Computed values

C1 N2 Nb2 Zr1 (space group I4mm) | DFT (r2SCAN) | lattice constant a 3.164 Å | lattice constant c 13.71 Å | density 7.670 g/cm³ | mean distance to the nearest neighbour 2.198 Å
InB3As4 (space group R3m), at 10 GPa | DFT (r2SCAN) | lattice constant a 3.240 Å | lattice constant c 40.15 Å | density 6.098 g/cm³ | mean distance to the nearest neighbour 2.085 Å
In2BiSbSe4 (space group P2/m) | DFT (r2SCAN) | lattice constant a 7.344 Å | lattice constant b 4.238 Å | lattice constant c 7.557 Å | density 6.535 g/cm³ | mean distance to the nearest neighbour 2.986 Å | β of the conventional cell 108.8 °
velikite (Cu2HgSnS4), -2% axial strain in the [110] direction | DFT (r2SCAN) | lattice constant a 5.530 Å | lattice constant c 11.08 Å | density 5.631 g/cm³ | mean distance to the nearest neighbour 2.350 Å | shortest distance from Cu to its first shell of neighbours 2.299 Å | longest distance from Cu to its first shell of neighbours 2.303 Å; vs expt.: unstrained Cu2HgSnS4 (stannite, I-42m): a = 5.576, c = 10.871 Å (300 K); unstrained Cu2HgSnS4 (tetragonal, I-42m): density = 5.56 g/cm³ (directly measured, not X-ray)